First-principles data

monoclinic HfO2 in P21/c, Zr_Hf–Si_Hf, spin-1/2 center with charge -1 and roughly C1 symmetry
functional: DD-PBE0 on HSE06 geometries
total net spin on hafnium atoms: 0.04 electrons
total net spin on oxygen atoms: 0.35 electrons
total net spin on silicon atoms: 0.61 electrons
total net spin on zirconium atoms: 0.01 electrons